| compound | space group | case | method | remark | result |
|---|---|---|---|---|---|
| hexagonal CdSe | - | tantalum-for-cadmium substitution (Ta(Cd)) | r2SCAN+rVV10 | - | Bader charge of the Ta atom (defect charge +3) 1.93 e; Bader charge of the Ta atom (defect charge +2) 1.75 e; Bader charge of the Ta atom (defect charge +1) 1.52 e |
| ZnSe | - | tantalum interstitial (Taᵢ) | r2SCAN meta-GGA | - | Bader charge of the Ta atom (defect charge +3) 1.48 e; Bader charge of the Ta atom (defect charge +2) 1.22 e; Bader charge of the Ta atom (defect charge +1) 1.06 e |
| Si | - | tantalum interstitial (Taᵢ) | r2SCAN meta-GGA | this charge state isn't settled; may be far off, from a poor partition | Bader charge of the Ta atom (defect charge +1) 0.82 e |
| In₃AlAs₄ | P-43m | tantalum-for-aluminum substitution (Ta(Al)), an ordered alloy | r2SCAN+rVV10 | - | Bader charge of the Ta atom (defect charge +2) 1.59 e; Bader charge of the Ta atom (defect charge +1) 1.47 e; Bader charge of the Ta atom (defect charge 0) 1.30 e |
| zincblende AlP | F-43m | tantalum-for-aluminum substitution (Ta(Al)) | r2SCAN meta-GGA | - | Bader charge of the Ta atom (defect charge +2) 1.75 e; Bader charge of the Ta atom (defect charge +1) 1.60 e; Bader charge of the Ta atom (defect charge 0) 1.41 e |
| zincblende SiC | - | tantalum interstitial (Taᵢ) | r2SCAN meta-GGA | - | Bader charge of the Ta atom (defect charge +5) 1.84 e; Bader charge of the Ta atom (defect charge +4) 1.73 e; Bader charge of the Ta atom (defect charge +3) 1.25 e; Bader charge of the Ta atom (defect charge +2) 1.43 e; Bader charge of the Ta atom (defect charge 0) 1.07 e |
| A-La₂O₃ | - | tantalum interstitial (Taᵢ) | r2SCAN meta-GGA | this charge state isn't settled | Bader charge of the Ta atom (defect charge +2) 1.76 e |
| GaAl₇N₈ | Cm | tantalum interstitial (Taᵢ), an ordered alloy | r2SCAN meta-GGA | the guest may have taken a host atom's site | Bader charge of the Ta atom (defect charge +4) 2.12 e |
| ScAl₇N₈ | Cm | tantalum interstitial (Taᵢ), an ordered alloy | r2SCAN meta-GGA | - | Bader charge of the Ta atom (defect charge +5) 2.51 e; Bader charge of the Ta atom (defect charge +4) 2.14 e; Bader charge of the Ta atom (defect charge +3) 1.63 e; Bader charge of the Ta atom (defect charge 0) 0.20 e; Bader charge of the Ta atom (defect charge -2) -0.16 e |
| rhombohedral YOF | R-3m | tantalum interstitial (Taᵢ) | r2SCAN meta-GGA | - | Bader charge of the Ta atom (defect charge +5) 2.89 e; Bader charge of the Ta atom (defect charge +3) 2.11 e; Bader charge of the Ta atom (defect charge +2) 1.76 e; Bader charge of the Ta atom (defect charge +1) 1.42 e |
| zinc-blende BP | F-43m | Ta on B's site | r2SCAN meta-GGA | - | Bader charge of the Ta atom (defect charge +2) 1.54 e; Bader charge of the Ta atom (defect charge +1) 1.43 e; Bader charge of the Ta atom (defect charge 0) 1.21 e |
| rhombohedral Sb2Te3 | R-3m | Ta on Sb's site | r2SCAN+rVV10 | - | Bader charge of the Ta atom (defect charge +2) 1.49 e; Bader charge of the Ta atom (defect charge +1) 1.39 e; Bader charge of the Ta atom (defect charge 0) 1.32 e |